Calculations on Cs5SnBi2P (Pnma) with r²SCAN+rVV10 yield a magnetization M of 0.00 Bohr magnetons per atom.
With DFT (r2SCAN), we obtain for AlMoP (I4mm) a magnetization M of 0.00 Bohr magnetons per atom.
With DFT (r2SCAN), we obtain for neodymium hafnate pyrochlore (remark: 4f moments left out) a magnetization M of 0.00 Bohr magnetons per atom.
Calculations on Ga4CoN5 (P3m1) with DFT (PBEsol) yield a magnetization M of 0.00 Bohr magnetons per atom.
With r²SCAN+rVV10, we obtain for Ag2NOF7 (C2) a magnetization M of 0.00 Bohr magnetons per atom.
Calculations on In2CuLiTe4 (I-4) with DFT (r2SCAN) yield a magnetization M of 0.00 Bohr magnetons per atom.
Calculations on BeZnS2 (Pna21) with DFT (r2SCAN) yield a magnetization M of 0.00 Bohr magnetons per atom.
Calculations on Al4Zn3BeSb4Te4 (Pm) with r²SCAN+rVV10 yield a magnetization M of 0.00 Bohr magnetons per atom.